clean (111) surface of iridium, surface Ir atom (bonded to 9 Ir, and to N of the adsorbate; 0.1 Å above the adsorbate-free surface's top heavy atom) beside intact adsorbed HNEt2, coverage 0.98 per nm² by RPBE ΔSCF on r²SCAN+rVV10 geometries (remark: its lab check passed, but had no case like this) → core-level Ir 4f7/2 binding energy (from the Fermi level, calibrated to one measured line) 60.65 eV, core-level Ir 4f7/2 binding-energy shift (relative to the substrate's own line) -0.15 eV